First-principles data

Crystal	Symmetry	Case	Method	Remark	Result
monoclinic CoNi2Sn4 intermetallic	C2/m, #12	(110) facet, 3.8 Å thick film	r²SCAN	-	nearest-neighbor distance averaged over all atoms 2.511 angstrom; slab thickness d between the centres of the outermost atoms 3.017 angstrom; shortest nearest-neighbor distance 2.394 angstrom
trigonal Li2ZrF6 (10-10) surface	-	12.9 Å thick film	HSE06	-	nearest-neighbor distance averaged over all atoms 1.973 angstrom; slab thickness d between the centres of the outermost atoms 11.46 angstrom; shortest nearest-neighbor distance 1.866 angstrom
orthorhombic WAg intermetallic	Cmme, #67	(100) facet, 9.4 Å thick film	r²SCAN	-	nearest-neighbor distance averaged over all atoms 2.632 angstrom; slab thickness d between the centres of the outermost atoms 8.221 angstrom; shortest nearest-neighbor distance 2.440 angstrom
CdHg4SSe4	Imm2	(010) surface, 8.6 Å film	r²SCAN	-	nearest-neighbor distance averaged over all atoms 2.571 angstrom; slab thickness d between the centres of the outermost atoms 7.159 angstrom; shortest nearest-neighbor distance 2.484 angstrom
rhombohedral SbSe2	R-3m, #166	sheet, number of layers: 1	r2SCAN+D3(BJ)	-	nearest-neighbor distance averaged over all atoms 2.768 angstrom; thickness d from the bottommost to the topmost atom 3.321 angstrom; unit-cell edge length a 3.836 angstrom
tetragonal FeNi2 intermetallic	I4/mmm, #139	(110) facet, 7.0 Å thick film	GGA-PBEsol	-	nearest-neighbor distance averaged over all atoms 2.422 angstrom; slab thickness d between the centres of the outermost atoms 5.268 angstrom; shortest nearest-neighbor distance 2.415 angstrom
tetragonal sodium tin selenide Na4SnSe4 (101) surface	P-42_1c, #114	10.8 Å thick film	GGA-PBEsol	-	nearest-neighbor distance averaged over all atoms 2.699 angstrom; slab thickness d between the centres of the outermost atoms 10.21 angstrom; shortest nearest-neighbor distance 2.500 angstrom
monoclinic Mg4CuGa intermetallic	C2/c, #15	(001) facet, 7.2 Å thick film	r²SCAN	-	nearest-neighbor distance averaged over all atoms 2.641 angstrom; slab thickness d between the centres of the outermost atoms 6.368 angstrom; shortest nearest-neighbor distance 2.463 angstrom
monoclinic Pb3S2Se (010) surface	C2/c, #15	12.7 Å thick film	r²SCAN	-	nearest-neighbor distance averaged over all atoms 2.780 angstrom; slab thickness d between the centres of the outermost atoms 10.85 angstrom; shortest nearest-neighbor distance 2.738 angstrom
trigonal vanadium cobalt nickel silicide V3CoNi2Si3 (11-20) surface	P3m1, #156	3.7 Å thick film	r²SCAN	doubtful	nearest-neighbor distance averaged over all atoms 2.293 angstrom; slab thickness d between the centres of the outermost atoms 2.234 angstrom; shortest nearest-neighbor distance 2.226 angstrom
orthorhombic Ag5Sn intermetallic	Cmmm, #65	(100) facet, 6.3 Å thick film	r²SCAN	-	nearest-neighbor distance averaged over all atoms 2.871 angstrom; slab thickness d between the centres of the outermost atoms 4.459 angstrom; shortest nearest-neighbor distance 2.820 angstrom
monoclinic barium copper phosphide BaCu4P2 (110) surface	C2/m, #12	3.8 Å thick film	r²SCAN	-	nearest-neighbor distance averaged over all atoms 2.367 angstrom; slab thickness d between the centres of the outermost atoms 2.228 angstrom; shortest nearest-neighbor distance 2.211 angstrom
monoclinic scandium indium chromium fluoride ScInCrF6 (100) surface	C2, #5	5.8 Å thick film	HSE06	-	nearest-neighbor distance averaged over all atoms 2.025 angstrom; slab thickness d between the centres of the outermost atoms 5.358 angstrom; shortest nearest-neighbor distance 1.977 angstrom
FrK2NbO4	I-42m	(100) surface, 9.7 Å film	HSE06	-	nearest-neighbor distance averaged over all atoms 2.185 angstrom; slab thickness d between the centres of the outermost atoms 8.370 angstrom; shortest nearest-neighbor distance 1.831 angstrom
cubic RuSn intermetallic	Pm-3m, #221	(110) facet, 18.1 Å thick film	r²SCAN	-	nearest-neighbor distance averaged over all atoms 2.718 angstrom; slab thickness d between the centres of the outermost atoms 16.20 angstrom; shortest nearest-neighbor distance 2.635 angstrom
orthorhombic rubidium calcium chloride RbCa2Cl5 (100) surface	Immm, #71	10.5 Å thick film	HSE06	-	nearest-neighbor distance averaged over all atoms 2.785 angstrom; slab thickness d between the centres of the outermost atoms 9.966 angstrom; shortest nearest-neighbor distance 2.631 angstrom